Compound  Space group  System  observed  Functional  Remark  Result
Sn3GeSe8  P2/m  -  -  PBE0@PBE  doubtful: the step to a band edge, which was taken from another method's bands, may not hold here  theoretical direct band gap 1.452 eV
GeSi2  P3m1  -  -  DFT (PBEsol)  -  lattice parameter a 3.893 Å; cell length c 9.527 Å; density 3.421 g/cm3; mean nearest-neighbor separation 2.373 Å; minimum distance from Si to its nearest neighbors 2.349 Å; largest Si–ligand distance in the first coordination shell 2.404 Å
bcc Fe  Im-3m  -  ordered moment = 2.2 μB (for Fe, polarized neutron diffraction)  DFT (PBE)  -  DOS at E_F 1.029 states/eV per atom; average v_F 3.834 10⁵ m/s; spin polarization near the Fermi level 47.32 %; maximum local spin moment 2.289 μB
Pb3C2Ge  P3m1  -  -  DFT-LDA  -  electronic density of states near the Fermi level (within about 0.4 eV) 0.367 states/eV per atom
Ga5Al3N8  Cm  -  -  RPBE  -  effective mass of electrons 0.22 m_e
Pb3SSe2  I4/mmm  -  -  DFT (PBEsol)  -  theoretical VBM–CBM gap 0.15 eV
HoNi6Ge4Si2  P6/mmm  -  -  DFT (PBE)  -  enthalpy of formation -0.45 eV per atom
TaCrN2  P-6m2  at 6 GPa  -  r2SCAN meta-GGA  -  net magnetization 0.24 μB/atom
C54 TiSi2  Fddd  at 2.5 GPa  -  r2SCAN meta-GGA  -  largest Ti–ligand distance in the first coordination shell 2.760 Å; change in cell volume -1.643 %
Ti2Pt2GeSi  Pmn21  -1% uniaxial strain along [010]  -  r2SCAN meta-GGA  -  largest Ti–ligand distance in the first coordination shell 3.378 Å; mean lateral strain ε_lat 0.298 %
Mg14SiAs  Amm2  -  -  SevenNet-l3i5 (machine-learned potential)  -  atomic volume 21.9 A^3/atom
LiC  Immm  +3% biaxial strain in the (001) plane  -  DFT (PBEsol)  -  largest Li–ligand distance in the first coordination shell 2.527 Å; perpendicular strain ε_⊥ along the (001) normal -1.035 %